Calculated properties

Q: What does PET-OMat-S (machine-learned potential) give for Ba4CuIrZn2 [P-6m2]?
A: The volume is 38.3 Å³/atom.

Task: estimate the PBEsol result for GeNi2SiSr2 [P4mm].
Answer: volume 22.6 Å³/atom

Q: What does PBEsol give for Ir5MgSc6 [Immm]?
A: The volume is 16.8 Å³/atom.

Q: What does PBEsol give for HfSi2Ti [C2]?
A: The volume is 15.7 Å³/atom.